DFT results

Mg3ZnS2SeTe [Pm] by DFT-r2SCAN -> hole conductivity effective mass (directional harmonic mean) 0.428 m_e, maximum zone-centre vibrational frequency of the computational cell 334.4 cm⁻¹, ΔH_mix relative to Zn4S2SeTe (Pm) and Mg4S2SeTe (Pm) -20.14 meV atom⁻¹